DFT results

At the transition-state theory on r²SCAN+rVV10 with PBEsol's prefactor level, a lone rhodium adatom at an A step on Rh(111) whose edge has bismuth in every second site (remark: this method missed its lab check on barriers; the adatom is metastable, as it's lower once it enters or rearranges the surface; the slab's magnetism may be an artefact; the added element's arrangement is assumed; the prefactor is assumed, and may be tenfold off) shows a rate per path of descending the step by exchange (25 °C) of 71000 s⁻¹, a rate per path of descending the step by exchange (100 °C) of 2.5e+06 s⁻¹, a rate per path of descending the step by exchange (250 °C) of 1.5e+08 s⁻¹ and a rate per path of descending the step by exchange (400 °C) of 1.4e+09 s⁻¹.
According to r²SCAN, Bi diffusion via vacancies in W (Im3̄m, no. 229) (W-site substitutional–vacancy pair, vacancy also on the W site) (remark: not checked against measurements) has a migration barrier (in all three dimensions) of 2.66 eV, a top of the highest hop in which the guest moves (above the lowest guest-vacancy pair) of 0.31 eV and a solute-vacancy binding energy (positive if they attract) of 1.44 eV.
At the ωB97M-V//PBE0-D3(BJ) level, the gas-phase reaction ZnEt2(NCMe) → ZnEt2 + MeCN (NCMe: acetonitrile) (remark: not checked against measurements; a ligand is only loosely held) shows a Gibbs energy of reaction at 298 K and 1 bar of -16 kJ/mol.
At the r²SCAN+rVV10 level, the reaction C2H5* + H* → C2H6(g) (recombinative desorption) at two top atoms that face each other across a trough (Ga-C2H5 and N-H) on otherwise clean (101̄0)-oriented GaN surface (in-plane supercell area 1.32 nm²) shows a zero-point correction to the activation barrier (from the start of the path) of -0.14 eV and a zero-point correction to the reaction energy (to the separated products) of -0.04 eV.
At the rev-vdW-DF2 level, the reaction Nb(CH3)3Cl2* → Nb(CH3)3Cl* + Cl* on Si-terminated NbSi2(10-12) precovered with 3.3 N(CH3)2 per nm² (1.53 nm² cell) (remark: this method missed its lab check on clean surfaces' barriers; the surface itself rearranges; the search may have missed a lower arrangement of the layer) shows an energy of the transition state relative to the gas-phase reactant of -0.52 eV and an energy of the transition state less that on the clean surface, both relative to the gas of 0.93 eV.
According to BEEF-vdW on rescaled rev-vdW-DF2 geometries, the Si/Ti-terminated (210) face of TiSi with one phosphorus atom substituted at a top-layer silicon site (axes b < c < a) (remark: the same calculation in rev-vdW-DF2 missed its lab check on pure metals) has a substitution energy (P taken from gaseous PH3 minus 3/2 H2, Si returned to solid Si) of -1.37 eV and a segregation energy (from the like site 5.0 Å deep, negative if this site is favored) of -0.75 eV.
At the HSE06 (relaxed in HSE06) level, interstitial O₂ in amorphous In-Zn-O (In:Zn = 1:1) (at a site beside a void where it rests at charge 0 as a triplet O2 molecule, with O bonded to In at 2.58 Å, and O bonded to Zn at 2.19 Å, Fermi level at the conduction band minimum, against O2 gas) (remark: a learned potential made the glass; not checked against measurements, and a related check on crystals missed; without dispersion; one site in one model) shows a formation energy (charge -2) of 0.95 eV.
According to harmonic transition-state theory on rev-vdW-DF2, the NH₃* → NH₂* + H* step on the (101̄5) facet of Ru precovered with 0.6 p-cymene per nm² (1.69 nm² cell, cymene: p-cymene) (remark: this method missed its lab check on clean surfaces' barriers; the barrier may be too high, as the path starts above the reactants' lowest state; the search may have missed a lower arrangement of the layer; any barrier to entering the layer is left out) has a log10 of the reaction probability per collision from the gas (300 °C, if the layer doesn't block it) of -0.1.